| formula | space group | case | theory | result |
|---|---|---|---|---|
| TiMo3Te8 | #25 | Sb_{Te} center (site 3 of 4), 1 in 16 | rVV10 | density of states within about 0.4 eV of the Fermi energy 0.530 states/eV per atom |
| NbWS4 | R3m | Se substituting for S (site 3 of 8), 1 in 24 | GFN1-xTB (tight binding) | density of states within about 0.4 eV of the Fermi energy 0.503 states/eV per atom |
| Nb4VC2N3 | #38 | neutral Vac_{Nb} center (site 2 of 4), 50-atom cell | DFT-HSE06 | density of states within about 0.4 eV of the Fermi energy 0.393 states/eV per atom |
| nickel aluminum oxide | #141 | - | PBEsol+SOC | density of states within about 0.4 eV of the Fermi energy 0.429 states/eV per atom; largest on-site spin moment 1.557 μB; largest magnitude of the atomic orbital moment μ_L 0.233 μB |
| HfCoPtIn | #160 | neutral V_{In} center, 32-atom cell | DFT-PBEsol | density of states within about 0.4 eV of the Fermi energy 0.676 states/eV per atom; spin polarisation in the vicinity of the Fermi level -2.85 %; net magnetic moment of the simulation cell (spin only) 0.959 μB; largest on-site spin moment 1.165 μB |
| CaMg3Zn8 | Cm | - | DFT (LDA) | density of states within about 0.4 eV of the Fermi energy 0.304 states/eV per atom |
| Ti6IrGe2 | P-62m | - | MGGAC | density of states within about 0.4 eV of the Fermi energy 0.935 states/eV per atom |
| La2Ir5B4 | #69 | Ag_{Ir} center (site 2 of 3), 1 in 15 | HSE12s | density of states within about 0.4 eV of the Fermi energy 0.288 states/eV per atom |